With PET-OMat-S (machine-learned potential), we obtain for Al2 Co3 Zn1 (space group P4/mmm) a K0 of 170 GPa.
Calculations on Br2 S1 Sr2 (space group R3̄m) with vdW-DF3-opt2 yield a K0 of 21 GPa.
With PBEsol, we obtain for Hf4 O2 S1 Zn1 (space group P6̄m2) a K0 of 166 GPa.
Calculations on CsRbK2MgAs2 (space group R3m) with MACE-MPA-0 (machine-learned potential) yield a K0 of 13 GPa.
With PBEsol, we obtain for YRhC2 (space group Amm2) a K0 of 167 GPa.
With PBEsol, we obtain for Ga1 Ge1 Pt4 (space group P4/mmm) a K0 of 204 GPa.
Calculations on S2 Sc2 Se2 Sn1 (space group Cm) with PET-OMat-S (machine-learned potential) yield a K0 of 47 GPa.
Calculations on B1 N3 Sn4 (space group Pm3̄m) with HSE06 yield a K0 of 160 GPa.